First-principles data

When the breakup of free SnCl2(AsH3)⁺ into the AsH3⁺ fragment ion and its neutral partner SnCl2 is calculated with ωB97M-V//ωB97X-D3(BJ) (remark: not checked against measurements), the dissociation energy at 0 K is 1.27 eV.
When GaCl2(NH2)⁺ → GaCl2⁺ + NH2 (gas phase) is calculated with ωB97M-V//ωB97X-D3(BJ) (remark: not checked against measurements), the dissociation energy at 0 K is 1.98 eV.